Calculated properties

* α-cristobalite SiO2(101) with 4.9 single silanols per nm², etch step (*O)3Si(CH3) + H2O(g) → (*O)2Si(CH3)(OH) + *OH (H2O breaking the Si-O back bond), 1.63 nm² cell: HSE06-D3(BJ)//r2SCAN+rVV10 (remark: not checked against measurements) adsorption energy before reaction (negative if bound) -0.57 eV, reaction energy (from the separated reactants to the product) 0.01 eV, reaction energy (from the separated reactants to the product, at the best site found) -0.07 eV
* Si(100)-(2×1), with one H on each dimer atom, etch step (*O)2(*SiH)SiF + HF(g) → (*O)(*SiH)SiF2 + *OH (HF breaking the Si-O back bond; O inserted in two of its back bonds), 1.18 nm² cell: RPBE//r2SCAN+rVV10 (remark: not checked against measurements) adsorption energy before reaction (negative if bound) -0.06 eV, reaction energy (from the separated reactants to the product) -0.25 eV